Simulation summary

compound & space group & system & functional & remark & result \\
\hline
bare W(110) & - & tetrakis(ethylmethylamido)hafnium adsorbed on a full inhibitor layer of trimethoxy(propyl)silane (bound by Si(nPr)(OMe)3 → SiC5H13O2* + CH2O* + ½ H2; 2.0 per nm²), less one molecule per cell,, 1.48 nm² cell & optB88-vdW//r²SCAN+rVV10 & not checked against measurements; the reference layer relaxed to a lower form & adsorption energy of the intact molecule, negative when bound -1.59 eV \\
an N dangling bond (backed by two Si) near the interface of Si3N4 on the polar faces of Al0.25Ga0.75N & - & 5.2 Å into the amorphous Si3N4 from interface 1, the metal face, (0001), of Al0.25Ga0.75N against Si3N4, total charge 0, reaction: N• + H2 → N-H + H & r²SCAN+rVV10 & one path at one site in one model; not checked against measurements & energy change from the isolated neutral dangling bond and gaseous H$_2$ to the initial state 0.27 eV; E$_{TS}$ − E(DB⁰) − E(H$_2$, gas) 0.90 eV; FS energy referenced to the separated reactants, neutral dangling bond and gas-phase H$_2$ 0.17 eV; asymptotic reaction energy (separated reactants to separated products) 0.27 eV \\
complex formation in water (C$_2$H$_2$O$_4$ + [SiO$_2$(OH)$_2$]²⁻ → [Si(C$_2$O$_4$)(OH)$_4$]²⁻) & - & ligand, in any protonation state: oxalate & LC-ωPBE-D3(BJ)/SMD//B3LYP-D4 with no outer waters & not checked against measurements, and ωB97M-V/SMD's mean absolute error on binding constants is 8.1 log units & log10(K$_{eq}$) at T = 25 °C 22.4 \\
methylated amorphous SiO2 (a model of SiOCH), with 2.8 Si-CH3 and 1.4 OH per nm² & - & inhibitor layer of bis(dimethylamino)dimethylsilane (bound by SiMe2(NMe2)2 + H* → SiC4H12N* + C2H7N), 1.45 nm² cell & rev-vdW-DF2//r²SCAN+rVV10 & r2SCAN+rVV10 missed its lab check on layers' densities and losses; another form might fill its gaps; one patch of a glass that a learned potential made; the slab may have a lower form & saturation coverage, until sites run out or further molecules gain over 0.5 eV less than the first 0.7 molecules per nm² \\
amorphous SiOCN with 11% H (modelled as Si40O40N18C10H14) & - & reaction Si-N + HF → Si-F + H-N of one molecule with one Si-N bond, at one 1.72 Å bond picked as typical, with the attacked Si bonded to 2 O and 2 N, and the leaving N to 3 Si at angles of 122° and 127° to the bond, in the product & r²SCAN+rVV10 & the glass is a bond-switching model; the attacked bond doesn't fully break & interatomic distance from the attacked Si center to the leaving-group N 1.91 Å; distance between the attacked Si and the F of the molecule 1.72 Å; distance between the attacking molecule's fluorine and the transferring hydrogen 1.93 Å; d(N_leaving–H_transferred) 1.04 Å \\
amorphous In-Ga-Zn oxide (In:Ga:Zn = 2:1:1) & - & O atom (bonded to 1 In, 1 Ga and 1 Zn at 1.81 to 2.05 Å), defect-free, quenched sample 1 & LAK on r²SCAN geometries & such values missed their lab check; a learned potential made the glass & nuclear quadrupole coupling constant C_Q of ¹⁷O 5.06 MHz \\
Hf single atom on a free-standing 1H-WS$_2$ monolayer with a single O-for-S substitution in the top S layer & - & - & HSE06+rVV10 on r²SCAN+rVV10 geometries & the same calculation in r2SCAN+rVV10 missed its lab check; a lower state that displaces an atom of the sheet isn't counted & binding strength at the deepest site, measured from the isolated atom (positive if bound) 3.75 eV; lowest-energy-site energy with respect to an adatom on the pristine monolayer -1.76 eV \\
InGaZnO$_4$ quenched into the amorphous state at 270 K ps⁻¹ & - & O atom (bonded to 1 In, 2 Ga and 1 Zn; 3.75 Å from the defect) at interstitial H (charge -1; as a hydroxyl; nearest metals Ga at 2.2 Å, In at 2.6 Å, In at 2.6 Å, Zn at 2.9 Å and In at 3.4 Å) & LAK on r²SCAN geometries & such values missed their lab check; a learned potential made the glass; it may ionize in a larger cell; metals trap two of the electrons, and in HSE06 such forms are almost never as stable as charge +1 & nuclear quadrupole coupling constant C_Q of ¹⁷O -1.73 MHz \\
4H-silicon carbide & P6$_3$mc & fluorine–vacancy complex (F$_\text{C}$–V$_\text{Si}$), hk pair with h on the C sublattice and k on the Si sublattice, net magnetic moment 1 μB when the charge is 0 and 0 μB when it is -1 & r²SCAN + one-dimensional multiphonon theory with HSE06 coupling & such values missed their lab check badly, and real capture can be far faster & direct NMP electron capture cross section, 300 K, charge state 0 1.2e-18 cm² \\
wurtzite aluminum nitride & P6$_3$mc & substitutional carbon on the nitrogen site (C$_\text{N}$), ground-state structure at each charge state q & HSE06 & not checked against measurements & formation energy change ΔE$_{form}$ at the VBM for defect charge +1 and a -1.5% hydrostatic change in cell volume 94 meV; formation energy change ΔE$_{form}$ at the VBM for defect charge +1 and a +1.5% hydrostatic change in cell volume -92 meV; change in defect formation energy at +2% biaxial strain in the (001) plane for charge state +1, with the Fermi level at the VBM -80 meV; strain-induced shift in formation energy for the lowest-energy defect orientation, uniaxial stress along [100], -1% strain, q = +1, E$_F$ = E$_{VBM}$ -36 meV; strain-induced shift in formation energy for the lowest-energy defect orientation, uniaxial stress along [100], +1% strain, q = +1, E$_F$ = E$_{VBM}$ -47 meV \\
substrate-free HfO$_2$ film with a thickness of 5 cation layers, cut parallel to the (111) plane of the polar Pca21 crystal & - & polar axis c, with 1 × (O²⁻ added on the positive face and O²⁻ taken off on the negative face) per 45 Å² cell & PBEsol on r²SCAN+rVV10 geometries & not checked against measurements & bulk energy difference ΔE, parent phase minus monoclinic (P21/c) phase 60.0 meV per cation; E$_{vac}$ at the face with positive polarisation charge referenced to E$_{vac}$ at the face with negative polarisation charge 0.78 eV \\
the reaction 2 Ni(tmeda)Cl2(g) + SiHCl3(g) + 3 H2(g) → Ni2Si(s) + 2 tmeda(g) + 7 HCl(g) & - & tmeda: tetramethylethylenediamine & CCSD(T) with measured sublimation enthalpies and rev-vdW-DF2's formation energy of the solid & - & 298 K reaction enthalpy 3.45 eV \\
gas-phase dissociative attachment (e + Ni(C$_2$H$_4$)(CO)$_3$ → CO + Ni(C$_2$H$_4$)(CO)$_2$⁻) & - & - & ωB97M-V//ωB97X-D3(BJ) & not checked against measurements; the double hybrid and the other functionals disagree & thermochemical onset at 0 K 0.38 eV \\
one In atom on free-standing graphene with a divacancy whose 4 rim atoms are replaced by N and O in turn & - & - & RPBE on r²SCAN+rVV10 geometries & not checked against measurements & E$_b$ for penetration through the sheet, from the landing site 2.10 eV \\
Lu3Ni2Ge3 & Cmcm & axes a < b < c & r²SCAN & - & length of lattice vector a 4.122 Å; cell length b 10.038 Å; lattice parameter c 13.741 Å \\
wurtzite-structure GaN containing 16.7 at.% zinc and 16.7 at.% titanium relative to total cations & - & zero stress, one Ga$_{32}$Zn$_8$Ti$_8$N$_{48}$ special quasirandom structure (SQS) & r²SCAN+rVV10 & - & mean Z*$_⊥$(Ga), perpendicular to c 2.75 e; mean c-axis Born effective charge of Ga 2.87 e; mean Z*$_⊥$(Zn), perpendicular to c 1.92 e; mean c-axis Born effective charge of Zn 2.08 e; mean Z*$_⊥$(Ti), perpendicular to c 3.58 e; mean c-axis Born effective charge of Ti 3.92 e \\
H-terminated Ge(110) (one H per surface Ge atom) & - & etch step (*Ge)(*GeH)2GeF + H2O(g) → (*Ge)(*GeH)GeF(OH) + *GeH2 (H2O breaking the Ge-Ge chain bond), 1.36 nm² slab model & rev-vdW-DF2//r²SCAN+rVV10 & not checked against measurements & energy of adsorption before reaction (negative = favourable) -0.29 eV; ΔE$_{rxn}$ from isolated reactants to product 0.79 eV \\
*SiClCH3 decomposition to *CH3 + *SiCl over the Si-terminated (021) facet of ZrSi2 (lattice constants c < a < b) & - & - & rev-vdW-DF2 & this method missed its lab check & activation energy from the adsorbed reactant 1.35 eV \\
ordered Hf$_{0.5}$Zr$_{0.5}$O$_2$ & Cmmm & substitutional tantalum on the zirconium site (Ta$_\text{Zr}$) & HSE06 & this method missed its lab check on levels & ZPL (h⁺ capture at q = 0) 4.51 eV; reorganization energy for hole capture by the q = 0 defect 1.16 eV; average vibrational quantum for hole capture by a center of charge 0 81 meV; lower bound on the Huang–Rhys factor S for hole capture in charge state 0 14.4; classical NMP hole-capture barrier (initial charge state 0) 2.41 eV; emission peak energy for radiative hole capture in charge state 0 3.35 eV \\
polar orthorhombic (Pca21) Hf0.5Zr0.5O2 with Al on 12.5% of the cation sites, Si on 6.25% of the cation sites and compensating vacancies on 3.12% of the O sites & - & stress-free, one quasi-random Hf13Zr13Al4Si2O62 cell & LDA & - & tr(ε^S)/3 (static, relative) 24.5; static dielectric constant for E ∥ a (long axis), clamped cell 20.2; strain-clamped static dielectric constant ε$_{bb}$ 26.1; static dielectric constant along the polar c axis at fixed strain 27.2 \\
hydroxylated wurtzite ZnO(0001), with 5.6 bridging OH per nm² & - & butanethiol adsorbed, 1.08 nm² cell & transition-state theory on optB88-vdW//r²SCAN+rVV10 & not checked against measurements; includes a rearrangement of the surface; the polar slab has an unscreened field & E$_a$(molecular desorption, 250 °C) in the Arrhenius rate law 0.76 eV; decadic logarithm of the molecular desorption rate constant in s⁻¹ at 150 °C 8.3; decadic logarithm of the molecular desorption rate constant in s⁻¹ at 250 °C 10.0; decadic logarithm of the molecular desorption rate constant in s⁻¹ at 350 °C 11.2; decadic logarithm of the molecular desorption rate constant in s⁻¹ at 450 °C 12.0 \\
Si adatom on Mo/Si-terminated A15 Mo3Si(211) & - & ideal surface with the energetically preferred termination & PBEsol & the same calculation in r2SCAN missed its lab check on pure metals' adatoms; this ideal face wouldn't be stable in equilibrium & migration energy perpendicular to [01-1] 1.02 eV \\
Rh_6 adsorbed on the (2×2) O(hcp)/Ru(0001) surface at 0.25 ML O coverage & - & - & r²SCAN+rVV10 & the slab's magnetism may be an artefact; this method missed its lab check; reactions weren't searched for, so a lower one may exist & ΔE (surface-bond-breaking vs lowest-energy intact configuration) -1.09 eV \\
Zn in place of one Si atom 4.5 Å below the Si-terminated hexagonal MoSi2(10-11) surface & - & - & r²SCAN+rVV10 on rescaled rev-vdW-DF2 geometries & the same calculation in rev-vdW-DF2 missed its lab check on pure metals & E$_{sub}$ (Zn replacing Si, solid Zn and Si as references) 0.90 eV \\
rhodium (Rh) & Fm-3m & C$_\text{i}$ diffusion, path: the lowest for long-range travel & r²SCAN & - & diffusion energy barrier 1.63 eV \\
Σ = 17 [1-10] symmetrical tilt boundary on the (223) plane of b.c.c. Nb & - & - & RPBE & not checked against measurements & work of separation per unit area 3.57 J/m^2 \\
NH$_2$/NH-terminated β-Si$_3$N$_4$(0001) (6.0 NH$_2$ nm⁻², 6.0 NH nm⁻²) & - & loss peak (mostly the antisymmetric N-H stretch of hydrogen-bonded NH2 bonded to Hf and Si) in the infrared difference spectrum (after less before, reacting groups only, field normal to the surface, 20 cm-1 line width) of the step N-HfCl3* + NH3 → N-HfCl2(NH2)* + HCl (earlier: HfCl4 binds at N-H and loses Cl as HCl), A$_{cell}$ = 1.5 nm² & r²SCAN+rVV10 & not checked against measurements; the product may have lower forms & per-cell reduction in infrared intensity I$_{IR}$, from peak height as a single-line equivalent 16 km/mol \\
bixbyite In2O3 & Ia-3 & Sc on In's site, C2-symmetric In site, neutral, 1e20 defects/cm³ & r²SCAN + T-matrix and Boltzmann transport & this method missed its lab check & lattice thermal conductivity κ$_L$ at 300 K in the mass-only approximation for defect scattering 13.0 W m-1 K-1; lattice thermal conductivity κ$_L$ at 300 K including only the force-constant perturbation of the defect 13.4 W m-1 K-1 \\
PdSi & Pnma & stoichiometric crystal & r²SCAN + transition-state theory with r²SCAN vibrations & this method missed its lab check on diffusion in compounds; a lower path may exist & activation energy for net-transport (non-tracer) diffusion of whole formula units along the a axis at 300 °C 2.41 eV; log10 of the mass-transport (not tracer) diffusion coefficient of whole formula units in cm²/s at 100 °C along the a axis -34.2; log10 of the mass-transport (not tracer) diffusion coefficient of whole formula units in cm²/s at 300 °C along the a axis -22.8; log10 of the mass-transport (not tracer) diffusion coefficient of whole formula units in cm²/s at 400 °C along the a axis -19.6; pre-exponential D$_0$ of the net-transport diffusivity of entire formula units in the a direction (not a tracer diffusivity) 0.03 cm²/s; activation volume for net-transport (non-tracer) diffusion of whole formula units along the a axis 1.04 atomic volumes \\
an isolated pair of neutral F and Ir atoms & - & lowest electronic state found, head-on collision, by centre-of-mass energy & scalar-relativistic Hartree-Fock & not checked against measurements; lacks spin-orbit coupling, which matters here & classical turning point at 1 eV 1.533 Å; classical turning point at 3 eV 1.464 Å; classical turning point at 10 eV 1.317 Å; classical turning point at 30 eV 1.142 Å; classical turning point at 100 eV 0.912 Å; classical turning point at 300 eV 0.704 Å \\
gaseous Ti(CF3)(OMe)3 & - & name: trimethoxo(trifluoromethyl)titanium & ωB97M-V without VV10//ωB97X-D3(BJ) & not checked against measurements & α$_{iso}$ (static, electronic) 16.2 Å^3 \\
gas-phase reaction In(iPr-fmd)3 + NH3 → In(NH2)(iPr-fmd)2 + HiPr-fmd & - & iPr-fmd: N,N'-diisopropylformamidinato & ωB97M(2)//PBE0-D3(BJ) & not checked against measurements & ΔH$_{rxn}$ at 298 K 84.5 kJ mol⁻¹ \\